First-principles data

AlNi4Si [#12]
functional: r2SCAN meta-GGA
electrons per atom (filled shells, Ni 3d): 8.9
band centre from the Fermi level (filled shells, Ni 3d): -2.11 eV
electrons per atom (filled shells, Al 3p): 2.5
band centre from the Fermi level (filled shells, Al 3p): -4.59 eV
electrons per atom (filled shells, Si 3p): 3.0
band centre from the Fermi level (filled shells, Si 3p): -5.33 eV

LaTiSn3 [P63/mmc]
functional: r2SCAN meta-GGA
electrons per atom (filled shells, Sn 5s): 1.4
band centre from the Fermi level (filled shells, Sn 5s): -7.69 eV
electrons per atom (filled shells, Sn 5p): 2.7
band centre from the Fermi level (filled shells, Sn 5p): -2.76 eV

K4Ni(N3)6·2H2O [P-1]
functional: r2SCAN meta-GGA
electrons per atom (filled shells, K 3p): 6.0
band centre from the valence band top (filled shells, K 3p): -12.75 eV
electrons per atom (filled shells, Ni 3d): 8.3
band centre from the valence band top (filled shells, Ni 3d): -1.69 eV
electrons per atom (filled shells, O 2p): 5.0
band centre from the valence band top (filled shells, O 2p): -5.03 eV

Pa2S6Sr [#162]
functional: r2SCAN+rVV10
electrons per atom (filled shells, Pa 6d): 2.7
electrons per atom (filled shells, Pa 5f): 1.6
band centre from the valence band top (filled shells, Pa 5f): -0.91 eV
electrons per atom (filled shells, S 3p): 4.5
band centre from the valence band top (filled shells, S 3p): -1.42 eV

hexagonal GeSb2Te4 [#166]
functional: r2SCAN+rVV10
electrons per atom (filled shells, Ge 4s): 1.9
band centre from the valence band top (filled shells, Ge 4s): -7.57 eV
electrons per atom (filled shells, Ge 4p): 2.2
electrons per atom (filled shells, Sb 5s): 1.9
band centre from the valence band top (filled shells, Sb 5s): -9.24 eV
electrons per atom (filled shells, Sb 5p): 2.8

Al3C3Mn4Ti2 [#15]
functional: r2SCAN meta-GGA
electrons per atom (filled shells, Ti 3d): 2.9
band centre from the Fermi level (filled shells, Ti 3d): -2.46 eV
electrons per atom (filled shells, Mn 3d): 5.7
band centre from the Fermi level (filled shells, Mn 3d): -2.75 eV
electrons per atom (filled shells, Al 3p): 2.4
band centre from the Fermi level (filled shells, Al 3p): -3.60 eV

O7Pa2Rb2Sr [#139]
functional: r2SCAN meta-GGA
electrons per atom (filled shells, Rb 4p): 5.9
band centre from the valence band top (filled shells, Rb 4p): -9.83 eV
electrons per atom (filled shells, Pa 6d): 1.7
band centre from the valence band top (filled shells, Pa 6d): -3.00 eV
electrons per atom (filled shells, Pa 5f): 1.5
band centre from the valence band top (filled shells, Pa 5f): -1.67 eV

Au4CuGa3Sr2 [#115]
functional: r2SCAN meta-GGA
electrons per atom (filled shells, Cu 3d): 9.8
band centre from the Fermi level (filled shells, Cu 3d): -2.42 eV
electrons per atom (filled shells, Au 5d): 9.6
band centre from the Fermi level (filled shells, Au 5d): -5.05 eV
electrons per atom (filled shells, Ga 4s): 1.5
band centre from the Fermi level (filled shells, Ga 4s): -6.40 eV